Relaxed structures from a DFT study of interstitial O near the interface of amorphous HfO2 on amorphous Al2O3

They can include metastable forms and reference structures, such as a clean host or a free molecule. Learned potentials proposed many of the starting structures, and made any amorphous part.

A periodic cell (Al52Hf40O159, charge +2), relaxed in r2SCAN:
251
Lattice="11 0 0 0 11 0 0 0 23.3476" pbc="T T T"
Al 3.305 7.166 0.043
O 0.752 4.519 0.144
Hf 0.049 6.558 0.235
Hf 1.196 9.498 0.339
Hf 4.691 2.281 0.434
O 2.421 0.166 0.539
O 9.668 3.092 0.51
O 3.744 5.458 0.551
O 7.125 7.298 0.58
Hf 8.171 1.851 0.824
Hf 4.516 9.998 0.995
Hf 8.085 8.957 1.11
O 1.742 7.609 1.186
O 10.065 8.235 1.152
O 4.421 7.822 1.354
O 8.588 10.992 1.483
O 7.472 5.014 1.571
O 0.97 1.937 1.66
Hf 5.363 5.805 1.836
O 6.313 9.824 1.819
O 5.06 3.746 1.944
O 4.42 1.127 2
O 10.196 5.658 2.016
Hf 0.062 3.766 2.131
O 0.882 9.86 2.352
O 7.069 1.779 2.646
Hf 2.305 0.693 2.73
O 3.437 9.925 2.682
O 1.657 4.407 3.001
Hf 2.921 7.985 3.091
Hf 10.697 8.291 3.141
O 8.441 9.044 3.184
Hf 8.437 5.283 3.317
O 3.946 6.277 3.376
Hf 7.35 10.89 3.377
O 9.524 3.487 3.512
O 6.601 6.48 3.482
Hf 5.245 2.608 3.648
O 1.21 7.129 3.712
O 3.434 1.786 4.099
O 9.426 6.968 4.176
O 7.051 3.99 4.32
O 1.184 0.844 4.399
O 8.918 0.557 4.502
O 4.46 4.208 4.576
Hf 2.55 5.148 4.569
Hf 7.465 7.952 4.739
O 6.349 9.76 4.774
Hf 8.357 2.518 5.01
O 3.194 8.464 5.004
O 10.774 9.13 4.968
O 6.398 1.571 5.153
Hf 10.711 0.083 5.46
O 1.816 3.502 5.512
Hf 5.732 5.563 5.497
O 7.758 6.046 5.705
O 5.726 7.561 5.846
Hf 2.54 1.594 6.013
O 4.086 0.222 6.125
O 10.051 5.092 6.122
O 1.338 6.055 6.081
Hf 10.506 7.173 6.093
Hf 4.607 9.258 6.062
O 10.282 2.083 6.17
O 8.57 8.604 6.242
O 3.839 5.651 6.613
O 4.182 2.749 6.781
O 1.358 10.997 6.797
O 8.11 3.177 6.87
Hf 0.614 4.098 7.001
Hf 5.583 1.26 7.159
O 0.881 8.197 7.338
O 6.26 4.995 7.399
O 9.846 10.654 7.408
O 7.651 0.848 7.537
Hf 8.386 5.108 7.465
Hf 7.872 9.856 7.574
Hf 2.508 6.955 7.699
O 5.828 10.131 7.707
O 1.618 2.399 7.825
O 9.565 6.906 7.861
O 3.684 8.668 7.885
Hf 9.37 1.806 8.045
Hf 4.569 4.21 8.152
Hf 0.601 9.947 8.342
O 10.046 3.818 8.419
O 1.664 5.169 8.379
O 5.86 2.647 8.69
O 3.97 0.906 8.806
O 4.069 5.952 9.301
O 10.986 0.836 9.358
O 8.34 9.261 9.358
O 8.311 5.474 9.533
Hf 4.287 9.969 9.46
Hf 2.09 1.644 9.673
O 3.356 3.409 9.727
O 2.099 10.365 9.69
O 2.012 7.228 9.871
Hf 9.375 7.328 9.862
O 10.93 8.699 9.907
O 8.848 2.161 9.974
O 5.778 8.515 10.033
Hf 2.222 5.185 10.319
O 5.826 0.075 10.469
Hf 5.17 2.1 10.519
O 0.867 3.681 10.517
Hf 9.532 4.048 10.488
Hf 4.613 7.11 10.873
O 5.514 4.039 10.955
O 10.484 6.001 10.973
Hf 7.206 9.684 11.057
O 3.568 8.863 11.162
Hf 10.152 0.858 11.261
O 3.496 1.303 11.271
Hf 1.458 8.862 11.329
O 8.381 7.921 11.498
O 1.143 1.412 11.678
O 8.268 0.252 11.828
O 3.217 5.993 11.99
O 6.174 6.537 12.047
O 10.097 2.731 12.097
O 8.225 4.425 12.056
Al 6.504 4.793 12.1
O 10.911 10.09 12.083
O 6.761 2.094 12.233
Al 0.812 3.174 12.23
Al 10.72 6.265 12.731
Al 2.62 1.197 12.798
O 1.086 7.443 12.802
O 5.591 2.19 12.892
Al 7.51 7.374 12.977
O 6.798 9.11 12.974
O 0.632 4.785 13.061
O 2.056 10.384 13.173
O 2.201 2.932 13.342
Al 8.152 1.309 13.367
O 9.063 6.328 13.538
Al 2.731 6.604 13.625
O 9.81 0.724 13.724
Al 0.289 10.636 13.849
O 4.043 0.676 13.864
O 6.596 4.62 13.874
Al 8.376 4.549 13.994
O 3.502 8.183 14.001
O 8.6 2.8 14.313
Al 3.448 9.95 14.259
O 6.938 0.511 14.429
O 4.367 5.926 14.504
Al 6.82 9.728 14.624
Al 1.508 4.074 14.661
O 6.762 7.342 14.744
O 0.881 1.182 14.837
Al 5.393 1.362 14.765
Al 10.223 2.118 14.918
Al 4.897 7.579 15.027
Al 5.405 4.703 15.146
O 1.933 5.819 15.062
O 5.148 9.534 15.236
O 10.806 9.635 15.222
O 10.805 3.822 15.306
O 5.143 2.985 15.441
O 8.207 9.23 15.601
O 8.41 5.21 15.798
O 2.906 10.646 15.812
Al 8.199 7.343 15.907
Al 2.162 1.294 16.047
O 2.332 3.155 15.993
O 9.97 7.086 16.196
O 9.679 1.227 16.346
Al 9.335 10.429 16.347
Al 10.215 5.179 16.423
Al 0.051 8.452 16.511
O 5.197 0.847 16.606
O 4.386 7.496 16.716
Al 2.203 6.225 16.806
O 5.882 4.951 16.913
Al 4.358 10.259 16.905
Al 5.481 2.506 17.141
O 1.631 7.914 17.143
Al 7.651 4.653 17.343
O 7.227 2.837 17.384
O 0.683 5.496 17.355
O 7.398 7.247 17.517
O 8.011 0.013 17.61
Al 8.542 1.685 17.583
O 10.329 9.69 17.641
O 2.55 1.515 17.742
Al 2.543 3.37 17.768
O 3.208 5.182 17.847
O 9.553 4.341 17.909
Al 5.676 7.738 17.857
O 5.624 9.506 18.007
O 3.047 10.065 18.21
O 4.412 3.161 18.421
Al 4.913 5.049 18.458
Al 2.159 8.65 18.671
Al 7.03 10.218 18.788
O 1.175 3.544 18.931
Al 0.161 5.06 19.045
O 7.631 5.142 19.078
O 9.15 2.069 19.159
O 5.354 6.655 19.191
Al 10.706 10.375 19.238
Al 2.692 0.504 19.27
Al 8.047 6.953 19.295
O 0.868 0.638 19.534
O 9.777 6.841 19.495
Al 8.827 3.855 19.598
O 7.719 8.824 19.578
O 0.712 8.992 19.653
O 1.16 6.262 19.947
O 3.086 7.929 19.951
O 6.723 0.462 20.075
Al 1 2.315 20.193
O 5.349 4.473 20.249
O 2.755 2.004 20.285
Al 3.981 3.229 20.395
Al 0.042 7.56 20.447
O 9.455 10.79 20.388
O 10.285 4.245 20.537
O 3.789 10.654 20.546
Al 8.284 1.313 20.555
Al 2.709 6.323 20.799
O 7.852 3.075 20.884
Al 5.728 6.107 20.997
O 7.306 6.945 21.045
O 2.992 4.544 21.135
Al 3.997 8.892 21.16
Al 5.305 0.314 21.254
Al 7.275 8.678 21.287
O 5.085 2.256 21.407
O 5.691 9.38 21.509
Al 6.389 3.502 21.663
O 4.334 6.982 21.738
O 0.474 2.421 21.9
Al 9.556 10.644 22.14
O 0.08 8.1 22.156
O 8.49 1.027 22.32
Al 10.376 3.881 22.349
O 6.358 5.103 22.435
O 1.943 6.363 22.435
O 8.416 9.325 22.461
O 9.444 5.55 22.715
O 3.131 8.975 22.794
Al 2.508 4.569 22.91
O 0.097 10.966 22.881
O 5.173 0.387 23.028
O 2.826 2.801 23.227
Al 1.343 1.553 23.271
O 6.623 2.723 23.308
Al 7.77 5.765 23.301

A periodic cell (Al52Hf40O159, charge +2), relaxed in r2SCAN:
251
Lattice="11 0 0 0 11 0 0 0 23.3476" pbc="T T T"
Al 3.306 7.167 0.044
O 0.753 4.519 0.145
Hf 0.05 6.558 0.236
Hf 1.198 9.498 0.339
Hf 4.692 2.281 0.434
O 2.422 0.166 0.54
O 9.669 3.092 0.511
O 3.745 5.458 0.552
O 7.125 7.299 0.58
Hf 8.172 1.851 0.825
Hf 4.517 9.998 0.996
Hf 8.086 8.957 1.111
O 1.743 7.609 1.187
O 10.066 8.235 1.153
O 4.422 7.822 1.355
O 8.589 10.992 1.484
O 7.473 5.014 1.572
O 0.971 1.937 1.66
Hf 5.364 5.805 1.837
O 6.314 9.824 1.82
O 5.061 3.745 1.944
O 4.421 1.127 2.001
O 10.198 5.658 2.017
Hf 0.063 3.766 2.131
O 0.883 9.86 2.353
O 7.07 1.779 2.647
Hf 2.306 0.693 2.73
O 3.438 9.925 2.683
O 1.659 4.407 3.002
Hf 2.922 7.985 3.091
Hf 10.698 8.291 3.141
O 8.442 9.044 3.184
Hf 8.438 5.283 3.317
O 3.947 6.277 3.378
Hf 7.351 10.89 3.377
O 9.525 3.487 3.513
O 6.602 6.48 3.482
Hf 5.246 2.608 3.648
O 1.211 7.129 3.713
O 3.435 1.786 4.1
O 9.427 6.968 4.177
O 7.053 3.99 4.32
O 1.186 0.844 4.4
O 8.919 0.557 4.503
O 4.461 4.207 4.577
Hf 2.551 5.148 4.569
Hf 7.466 7.952 4.74
O 6.351 9.76 4.775
Hf 8.358 2.518 5.01
O 3.195 8.465 5.005
O 10.776 9.129 4.968
O 6.399 1.571 5.153
Hf 10.713 0.083 5.46
O 1.817 3.502 5.513
Hf 5.734 5.563 5.497
O 7.759 6.046 5.705
O 5.727 7.56 5.847
Hf 2.541 1.593 6.013
O 4.087 0.222 6.126
O 10.053 5.092 6.123
O 1.339 6.054 6.081
Hf 10.508 7.173 6.093
Hf 4.609 9.258 6.063
O 10.283 2.083 6.17
O 8.572 8.604 6.243
O 3.84 5.651 6.613
O 4.183 2.749 6.781
O 1.359 10.996 6.798
O 8.112 3.177 6.871
Hf 0.615 4.098 7.001
Hf 5.585 1.26 7.16
O 0.882 8.197 7.339
O 6.261 4.995 7.399
O 9.847 10.654 7.409
O 7.652 0.848 7.537
Hf 8.387 5.108 7.465
Hf 7.873 9.855 7.575
Hf 2.509 6.955 7.699
O 5.829 10.131 7.707
O 1.619 2.399 7.826
O 9.566 6.906 7.862
O 3.685 8.668 7.886
Hf 9.372 1.805 8.045
Hf 4.571 4.21 8.152
Hf 0.602 9.947 8.342
O 10.047 3.818 8.419
O 1.666 5.168 8.379
O 5.861 2.647 8.69
O 3.971 0.906 8.806
O 4.07 5.952 9.301
O 10.987 0.836 9.358
O 8.341 9.26 9.359
O 8.313 5.474 9.533
Hf 4.288 9.969 9.461
Hf 2.091 1.645 9.673
O 3.357 3.409 9.728
O 2.1 10.365 9.69
O 2.013 7.228 9.872
Hf 9.377 7.328 9.863
O 10.931 8.7 9.908
O 8.85 2.161 9.975
O 5.779 8.515 10.033
Hf 2.224 5.186 10.319
O 5.827 0.075 10.47
Hf 5.171 2.1 10.519
O 0.869 3.681 10.518
Hf 9.533 4.048 10.488
Hf 4.614 7.11 10.873
O 5.516 4.039 10.955
O 10.485 6.001 10.974
Hf 7.207 9.684 11.057
O 3.569 8.863 11.163
Hf 10.153 0.858 11.262
O 3.497 1.303 11.271
Hf 1.459 8.862 11.329
O 8.382 7.921 11.499
O 1.144 1.412 11.678
O 8.269 0.252 11.828
O 3.219 5.993 11.99
O 6.175 6.537 12.048
O 10.099 2.731 12.097
O 8.226 4.426 12.056
Al 6.505 4.793 12.101
O 10.912 10.09 12.083
O 6.762 2.094 12.233
Al 0.813 3.174 12.231
Al 10.721 6.265 12.732
Al 2.622 1.197 12.798
O 1.087 7.443 12.802
O 5.592 2.189 12.892
Al 7.511 7.374 12.977
O 6.799 9.11 12.974
O 0.634 4.785 13.062
O 2.057 10.385 13.174
O 2.202 2.931 13.343
Al 8.153 1.309 13.367
O 9.064 6.328 13.538
Al 2.732 6.604 13.625
O 9.812 0.725 13.723
Al 0.291 10.636 13.85
O 4.044 0.675 13.864
O 6.597 4.62 13.874
Al 8.378 4.549 13.995
O 3.503 8.183 14.002
O 8.601 2.8 14.313
Al 3.449 9.95 14.26
O 6.94 0.511 14.43
O 4.369 5.926 14.504
Al 6.821 9.728 14.625
Al 1.509 4.074 14.662
O 6.763 7.342 14.745
O 0.882 1.182 14.838
Al 5.394 1.362 14.765
Al 10.223 2.118 14.918
Al 4.897 7.579 15.028
Al 5.406 4.703 15.146
O 1.934 5.819 15.063
O 5.149 9.533 15.237
O 10.807 9.635 15.222
O 10.805 3.822 15.307
O 5.144 2.985 15.441
O 8.208 9.23 15.602
O 8.411 5.211 15.799
O 2.907 10.647 15.813
Al 8.2 7.343 15.907
Al 2.163 1.294 16.048
O 2.333 3.155 15.994
O 9.971 7.086 16.197
O 9.679 1.227 16.346
Al 9.335 10.429 16.348
Al 10.216 5.18 16.424
Al 0.052 8.452 16.511
O 5.198 0.847 16.607
O 4.387 7.496 16.716
Al 2.204 6.226 16.807
O 5.883 4.951 16.914
Al 4.359 10.26 16.906
Al 5.482 2.506 17.142
O 1.632 7.914 17.143
Al 7.652 4.653 17.344
O 7.228 2.837 17.384
O 0.684 5.496 17.355
O 7.399 7.247 17.518
O 8.012 0.013 17.611
Al 8.542 1.685 17.583
O 10.33 9.69 17.642
O 2.551 1.515 17.743
Al 2.544 3.371 17.769
O 3.209 5.182 17.847
O 9.554 4.341 17.909
Al 5.676 7.738 17.858
O 5.625 9.506 18.007
O 3.048 10.065 18.21
O 4.413 3.161 18.422
Al 4.914 5.049 18.458
Al 2.16 8.65 18.672
Al 7.03 10.217 18.788
O 1.175 3.544 18.932
Al 0.161 5.061 19.046
O 7.632 5.141 19.079
O 9.15 2.069 19.159
O 5.355 6.655 19.192
Al 10.707 10.375 19.239
Al 2.692 0.504 19.271
Al 8.048 6.953 19.296
O 0.868 0.638 19.535
O 9.778 6.84 19.495
Al 8.828 3.855 19.598
O 7.721 8.824 19.579
O 0.713 8.992 19.654
O 1.161 6.262 19.948
O 3.087 7.929 19.951
O 6.724 0.462 20.076
Al 1 2.316 20.194
O 2.756 2.004 20.286
O 5.35 4.473 20.25
Al 3.982 3.229 20.395
Al 0.043 7.56 20.447
O 9.456 10.79 20.388
O 10.285 4.244 20.538
O 3.79 10.654 20.546
Al 8.284 1.313 20.556
Al 2.71 6.323 20.8
O 7.852 3.075 20.884
Al 5.729 6.107 20.998
O 7.307 6.945 21.046
O 2.993 4.544 21.136
Al 3.998 8.892 21.161
Al 5.306 0.314 21.255
Al 7.276 8.678 21.287
O 5.085 2.256 21.407
O 5.692 9.38 21.509
Al 6.39 3.502 21.663
O 4.335 6.982 21.739
O 0.475 2.421 21.901
Al 9.557 10.644 22.141
O 0.081 8.1 22.157
O 8.492 1.028 22.32
Al 10.377 3.881 22.349
O 6.359 5.104 22.435
O 1.944 6.363 22.436
O 8.417 9.325 22.461
O 9.445 5.55 22.716
O 3.132 8.975 22.795
Al 2.509 4.569 22.911
O 0.098 10.967 22.882
O 5.174 0.387 23.028
O 2.827 2.801 23.227
Al 1.343 1.553 23.272
O 6.624 2.723 23.309
Al 7.771 5.765 23.301

A periodic cell (Al52Hf40O159, charge +2), relaxed in r2SCAN:
251
Lattice="11 0 0 0 11 0 0 0 23.3476" pbc="T T T"
Al 3.315 7.156 0.047
O 0.757 4.505 0.154
Hf 0.065 6.547 0.251
Hf 1.202 9.49 0.335
Hf 4.701 2.278 0.442
O 2.435 0.158 0.549
O 9.673 3.086 0.518
O 3.767 5.448 0.553
O 7.106 7.237 0.649
Hf 8.179 1.839 0.8
Hf 4.518 9.985 0.999
O 10.055 8.225 1.144
Hf 8.068 8.925 1.063
O 1.739 7.606 1.219
O 4.421 7.824 1.36
O 8.595 10.973 1.467
O 7.503 4.973 1.603
O 0.978 1.922 1.671
Hf 5.402 5.812 1.823
O 6.327 9.805 1.798
O 4.431 1.124 2.018
O 5.087 3.741 1.954
O 10.211 5.644 2.032
Hf 0.066 3.748 2.127
O 0.888 9.882 2.35
Hf 2.345 0.703 2.736
O 7.1 1.766 2.652
O 3.456 9.918 2.722
O 1.686 4.389 2.973
Hf 2.928 7.987 3.126
Hf 10.693 8.335 3.116
O 8.474 9.034 3.154
Hf 8.476 5.284 3.342
Hf 7.409 10.874 3.333
O 3.959 6.281 3.359
O 9.556 3.486 3.537
O 6.613 6.47 3.493
Hf 5.301 2.6 3.651
O 1.2 7.177 3.747
O 3.486 1.796 4.127
O 9.47 6.995 4.181
O 7.087 3.978 4.334
O 1.255 0.848 4.42
O 8.958 0.539 4.501
Hf 2.62 5.095 4.511
O 4.516 4.208 4.567
Hf 7.513 7.961 4.728
O 6.337 9.75 4.684
Hf 8.395 2.5 5.023
O 10.811 9.148 4.976
O 3.253 8.4 5.085
O 6.447 1.592 5.214
Hf 10.769 0.103 5.462
O 1.875 3.503 5.528
Hf 5.801 5.559 5.478
O 7.832 6.034 5.647
O 5.796 7.566 5.876
Hf 2.618 1.614 6.041
O 1.472 6.064 6.037
Hf 10.664 7.218 6.048
Hf 4.707 9.306 6.02
O 10.331 2.067 6.15
O 10.178 5.134 6.118
O 4.175 0.266 6.165
O 8.56 8.688 6.217
O 3.933 5.633 6.603
O 1.427 0.046 6.818
O 4.299 2.798 6.839
O 8.206 3.205 6.876
Hf 0.738 4.184 7.03
Hf 5.67 1.318 7.232
O 1.021 8.222 7.326
O 6.368 5.024 7.39
Hf 8.491 5.147 7.4
O 9.928 10.66 7.427
Hf 2.694 6.981 7.543
O 7.733 0.884 7.594
Hf 7.947 9.888 7.609
O 5.905 10.166 7.687
O 9.654 7.001 7.798
O 1.721 2.5 7.862
O 3.756 8.717 7.894
Hf 9.494 1.799 8.04
Hf 4.71 4.229 8.198
O 10.176 3.813 8.394
O 1.617 5.431 8.438
Hf 0.69 9.974 8.36
O 4.021 0.972 8.797
O 5.964 2.719 8.886
O 4.119 6.022 9.266
O 0.066 0.872 9.38
O 8.477 5.517 9.441
O 8.441 9.268 9.386
Hf 4.334 10.068 9.408
Hf 2.188 1.747 9.689
O 2.167 10.445 9.704
O 3.469 3.56 9.764
Hf 9.474 7.363 9.814
O 0.079 8.674 9.905
O 8.946 2.18 9.956
O 5.796 8.555 10.011
Hf 2.325 5.219 10.299
O 2.315 7.307 10.339
O 5.922 0.081 10.411
Hf 9.618 4.07 10.389
O 1.014 3.682 10.489
Hf 5.43 2.024 10.748
Hf 4.453 7.366 10.835
O 10.532 5.981 10.955
O 6.888 4.682 11.093
Hf 7.284 9.666 11.067
O 3.669 9.191 11.249
Hf 10.177 0.954 11.305
O 3.626 1.501 11.319
O 5.548 4.143 11.443
O 8.31 7.795 11.417
Hf 1.529 9.01 11.398
O 8.275 0.308 11.741
O 1.219 1.458 11.703
O 7.984 4.084 11.814
O 10.187 2.925 12.079
O 10.92 10.149 12.068
Al 0.925 3.24 12.229
O 3.431 5.79 12.156
O 5.836 6.791 12.256
O 6.342 1.92 12.627
Al 10.692 6.232 12.701
Al 2.682 1.199 12.814
Al 5.149 5.277 12.844
O 1.005 7.485 12.835
Al 7.44 7.331 12.929
O 0.825 4.892 13.039
O 6.973 9.137 13.003
O 2.073 10.379 13.22
Al 8.02 1.322 13.282
O 2.281 2.95 13.384
O 8.975 6.131 13.382
O 9.818 0.823 13.6
Al 2.465 6.625 13.565
O 4.143 0.622 13.738
Al 0.274 10.675 13.845
O 6.451 4.545 13.911
Al 8.204 4.519 13.969
O 3.46 8.084 13.968
Al 5.573 1.497 14.175
O 8.559 2.812 14.226
Al 3.531 9.951 14.28
O 4.452 5.687 14.486
O 6.992 0.46 14.553
Al 1.564 4.075 14.707
O 6.752 7.275 14.723
Al 6.818 9.693 14.673
O 0.874 1.187 14.844
Al 10.185 2.139 14.859
Al 4.864 7.485 14.977
O 2 5.819 15.096
O 5.133 9.413 15.203
O 10.754 9.64 15.183
O 10.829 3.827 15.251
Al 5.424 4.463 15.34
O 5.23 2.676 15.506
O 8.173 9.161 15.676
O 8.377 5.168 15.779
O 3.031 10.727 15.821
Al 8.163 7.298 15.915
O 2.39 3.154 16.012
Al 2.167 1.294 16.053
O 9.956 7.059 16.122
O 9.634 1.223 16.278
Al 10.228 5.171 16.395
Al 9.287 10.412 16.367
Al 0.033 8.444 16.474
O 4.266 7.225 16.629
Al 2.301 6.248 16.837
O 5.859 4.873 16.989
Al 4.266 10.258 17.073
O 1.601 7.909 17.15
Al 5.534 2.277 17.281
O 0.71 5.493 17.327
O 7.25 2.83 17.418
Al 7.66 4.667 17.385
O 5.352 0.592 17.516
O 7.334 7.096 17.49
Al 8.556 1.667 17.578
O 10.342 9.681 17.617
O 8.021 10.998 17.622
O 2.52 1.501 17.756
Al 2.544 3.34 17.804
Al 5.573 7.526 17.788
O 9.558 4.373 17.909
O 3.188 5.121 17.923
O 5.474 9.237 17.956
O 2.913 10.039 18.256
O 4.415 3.107 18.462
Al 4.89 4.925 18.533
Al 6.752 10.303 18.616
Al 2.066 8.623 18.714
O 1.143 3.511 18.924
Al 0.163 5.032 19.011
O 7.624 5.124 19.127
O 9.171 2.049 19.157
O 5.285 6.553 19.195
Al 10.664 10.358 19.231
Al 2.657 0.486 19.295
Al 7.984 6.992 19.284
O 7.572 8.888 19.449
O 0.826 0.623 19.545
O 9.705 6.905 19.499
Al 8.816 3.832 19.615
O 0.645 8.978 19.695
O 1.105 6.247 19.963
O 3.039 7.908 19.966
O 6.684 0.427 20.097
Al 0.952 2.295 20.197
O 2.71 1.985 20.311
O 5.336 4.423 20.315
Al 3.947 3.188 20.444
O 9.429 10.756 20.394
Al 8.258 1.257 20.528
O 10.276 4.231 20.541
Al 10.98 7.543 20.471
O 3.766 10.643 20.565
Al 2.676 6.306 20.801
O 7.826 3.022 20.866
Al 5.725 6.102 21.007
O 7.252 7.018 21.008
O 2.961 4.529 21.143
Al 7.236 8.768 21.17
Al 3.971 8.881 21.159
Al 5.281 0.297 21.276
O 5.055 2.235 21.459
O 5.649 9.382 21.559
Al 6.383 3.489 21.657
O 4.32 6.967 21.741
O 0.465 2.41 21.917
Al 9.552 10.624 22.139
O 0.08 8.084 22.181
O 8.492 1.013 22.313
Al 10.384 3.873 22.349
O 6.408 5.104 22.427
O 8.383 9.308 22.427
O 1.943 6.353 22.457
O 9.457 5.544 22.725
O 3.115 8.961 22.805
Al 2.513 4.561 22.925
O 0.097 10.951 22.883
O 5.187 0.384 23.059
O 2.828 2.794 23.246
Al 1.35 1.544 23.276
O 6.63 2.728 23.313
Al 7.796 5.726 23.339
